* cubic SrCaAgP (strontium calcium silver phosphide) (F-43m): HSE computed E_g 0.3 eV
* tetragonal AlGe2Sb (I-42d), ε_biax = +1.6% in the (001) plane, all other strains zero: r²SCAN energy difference ΔE with respect to the unstrained lattice 5.541 meV/atom, avg. in-plane stress (+ = tension) 2.027 GPa
* tetragonal intermetallic CaMgZn2Al (I-4m2), (001) plane strained biaxially by -0.75%: r²SCAN+D3(BJ)-ATM cell volume per atom 20 Å³/atom
* Li2AgBiBr6 (R3), +2% biaxial strain in the (0001) plane: mTASK computed E_g 3.7 eV